A neutral Ge atom on Si's site in Si(001)-(2×1):Cl (surface cell area 2.36 nm²) was studied in ωB97M-V//r2SCAN+rVV10 (remark: r2SCAN+rVV10 missed its lab check), where its segregation energy from layer 9 to the surface layer, negative if favorable equals 0.36 eV, its segregation energy from layer 9 to layer 2, negative if favorable equals -0.03 eV, its segregation energy from the ninth to the third atomic layer (between the dimer rows), negative if favourable equals -0.03 eV, its E_seg, 9th → 3rd layer, under a dimer row (negative if favorable) equals 0.02 eV, its E(layer 4, between dimer rows) − E(layer 9) equals -0.03 eV and its energy change on moving the atom from the ninth to the fourth layer, beneath a dimer row equals 0.03 eV.